DFT results

Formula; Case; Theory; Remark; Result; experimental value
Ta2Co/SiGe(100) stack; -; r2SCAN with HSE06 band edges; this method failed its lab check; "n-type Schottky barrier height 0.70 eV; p-type Schottky barrier height 0.33 eV"; -
Mg on 6H-SiC(000-1); -; r2SCAN with HSE06 band edges; this method failed its lab check; "n-type Schottky barrier height 0.88 eV; p-type Schottky barrier height 2.03 eV"; Mg on SiC (6H): Schottky barrier for electrons = 0.3 eV ((0001) face, n-type, Si-face, as-deposited contact)
ML SnS2 in contact with Hf(10-10); -; r2SCAN+rVV10 with HSE06 band edges; "the sheet didn't stay whole; this method failed a lab check: a barrier's change between two contacts, against spectra"; "n-type Schottky barrier height 0.982 eV; p-type Schottky barrier height 1.482 eV"; -
YPb3/Ge(110) stack; -; r2SCAN with HSE06 band edges; this method failed its lab check; "n-type Schottky barrier height 0.58 eV; p-type Schottky barrier height 0.07 eV"; -
film of Ag(001) on In2O3(110) (bixbyite type); -; r2SCAN+rVV10 with HSE06 band edges; -; n-type Schottky barrier height 0.18 eV; Ag on In2O3: Schottky barrier for electrons = 0.22 eV (single crystal, melt-grown, cleaved in ultrahigh vacuum)
LaRh2 on AlN(0001); -; r2SCAN with HSE06 band edges; this method failed its lab check; "n-type Schottky barrier height 3.10 eV; p-type Schottky barrier height 2.51 eV"; -
GaP covered by a-Zr0.6Hf0.4O2; -; r2SCAN with hybrid band edges; "a learned potential made the glass; this method failed its lab check"; "barrier height for electrons going from GaP to Zr0.6Hf0.4O2 1.153 eV; barrier height for holes going from GaP to Zr0.6Hf0.4O2 2.243 eV"; -
V/GaN(0001) stack; -; r2SCAN with HSE06 band edges; this method failed its lab check; "n-type Schottky barrier height 0.72 eV; p-type Schottky barrier height 2.43 eV"; -
cubic NiAl(110)/cubic PbTiO3(100) stack; -; r2SCAN+rVV10 with HSE06 band edges; this method failed a lab check: a barrier's change between two metals on one substrate; "n-type Schottky barrier height 0.24 eV; p-type Schottky barrier height 2.47 eV"; -
monolayer MoSi2N4 on Nb(100); -; r2SCAN+rVV10 with HSE06 band edges; this method failed a lab check: a barrier's change between two contacts, against spectra; "n-type Schottky barrier height -0.048 eV; p-type Schottky barrier height 2.425 eV"; -
cubic ZrB12(100)/cubic Pr2O3(100) stack; -; r2SCAN+rVV10 with HSE06 band edges; "this method failed a lab check: a barrier's change between two metals on one substrate; 4f levels left out"; "n-type Schottky barrier height 2.12 eV; p-type Schottky barrier height 2.92 eV"; -
cubic CoAl(100)/rhombohedral La4Ti3O12(0001) stack; -; r2SCAN+rVV10 with HSE06 band edges; this method failed a lab check: a barrier's change between two metals on one substrate; "n-type Schottky barrier height 0.63 eV; p-type Schottky barrier height 3.86 eV"; -
SiGe3 covered by a-Si0.8Nb0.2O2.1; -; r2SCAN with hybrid band edges; "a learned potential made the glass; this method failed its lab check"; "barrier height for electrons going from SiGe3 to Si0.8Nb0.2O2.1 2.147 eV; barrier height for holes going from SiGe3 to Si0.8Nb0.2O2.1 4.56 eV"; -
Se in place of Si at the interface of ScSi(010) on Si(001); 1.69×10¹⁴ per cm²; HSE06 hybrid DFT; "the Fermi level reaches a band edge; a lone dopant may differ; an idealized interface; the same calculation in r2SCAN failed its lab check"; "Schottky barrier height for electrons 0.07 eV; SBH for holes 1.08 eV"; -
Al on F-terminated diamond(110); -; r2SCAN with HSE06 band edges; this method failed its lab check; "n-type Schottky barrier height 0.75 eV; p-type Schottky barrier height 4.54 eV"; -
film of Ag(001) on wolframite-structured ZnWO4(010); -; r2SCAN+rVV10 with HSE06 band edges; -; n-type Schottky barrier height 0.49 eV; -
cubic ZrN(100)/trigonal La2O3(0001) stack; -; r2SCAN+rVV10 with HSE06 band edges; this method failed a lab check: a barrier's change between two metals on one substrate; "n-type Schottky barrier height 1.27 eV; p-type Schottky barrier height 4.01 eV"; -
TaN(10-11) [P-62m]/sulvanite-type Cu3VSe4(110) stack; -; r2SCAN+rVV10 with HSE06 band edges; this method failed a lab check: a barrier's change between two metals on one substrate; "n-type Schottky barrier height 0.65 eV; p-type Schottky barrier height 1.05 eV"; -
NiAs/AlGaN2(000-1) stack; -; r2SCAN with HSE06 band edges; this method failed its lab check; "n-type Schottky barrier height 2.86 eV; p-type Schottky barrier height 1.32 eV"; -
Pm-3m MgAg(110) on F-43m ZnSe(110); -; r2SCAN+rVV10 with HSE06 band edges; this method failed a lab check: a barrier's change between two metals on one substrate; "n-type Schottky barrier height 0.72 eV; p-type Schottky barrier height 1.62 eV"; -
rhombohedral Ni3S2(01-12)/rhombohedral RbLaO2(10-14) stack; -; r2SCAN+rVV10 with HSE06 band edges; this method failed a lab check: a barrier's change between two metals on one substrate; "n-type Schottky barrier height 1.98 eV; p-type Schottky barrier height 2.77 eV"; -
NiSi on Si(110), with segregated Al; -; r2SCAN with HSE06 band edges; this method failed its lab check; "n-type Schottky barrier height 0.47 eV; p-type Schottky barrier height 0.65 eV"; -
GaN covered by a-Sr0.7Sc0.3O1.15; -; r2SCAN with hybrid band edges; "a learned potential made the glass; this method failed a lab check: barrier for electrons"; barrier height for electrons going from GaN to Sr0.7Sc0.3O1.15 1.614 eV; -
GaN covered by a-Hf0.8La0.2O1.9; -; r2SCAN with hybrid band edges; "a learned potential made the glass; this method failed a lab check: barrier for electrons"; barrier height for electrons going from GaN to Hf0.8La0.2O1.9 1.919 eV; -